Calculated properties

Within rev-vdW-DF2, the band of the antisymmetric deformation of CH3 bonded to N (the higher in wavenumber of 2 such; one mode per cell) at the reacting site after the step Si-H* + Hf(NEtMe)4 → Si-NEtMe* + HfH(NEtMe)3 on Si(100)-(2×1)-H phase with all dimers doubly occupied as H–Si–Si–H (1.2 nm² per periodic cell) (remark: the product may have lower forms) is found to have a wave number (harmonic) of 1456 cm^-1.
The band of the bend of OH bonded to Hf (mixed with the bend of OH bonded to two Hf; the lower in wavenumber of 2 such; one mode per cell) on a-HfO2 with 6.7 surface OH sites per nm² (1.2 nm² per periodic cell) was studied in DFT-PBEsol (remark: such values missed their lab check in r2SCAN+rVV10; one small patch, and a learned potential made the glass), where its wave number (harmonic) equals 525 cm^-1.
Within r2SCAN+rVV10, a loss peak (mostly the Si-H stretch of SiH bonded to three C) in the infrared difference spectrum (after less before, reacting groups only, field normal to the surface, 20 cm-1 line width) of the step H* + H* → H2(g) (at an atom of a step's edge and the lower terrace's nearest (C-H and Si-H); with very narrow terraces) on (0001)-oriented 4H-SiC with bilayer surface steps and an adlayer of H (2.6 nm² per periodic cell) (remark: the product may have lower forms) is found to have a wave number (harmonic) of 2164 cm^-1.
The (V_Sn + H_i) complex in rutile tin dioxide (charge -3, C1 but nearly Cs symmetry, local vibrational mode: the 3rd highest of 3 found about its light atoms, mostly of atoms other than the defect's H, in a phonon gap) was studied in HSE06 at r2SCAN's lattice (remark: its lab check passed, but had no case like this; further local modes may be missing), where its wave number within the harmonic approximation equals 415 cm^-1.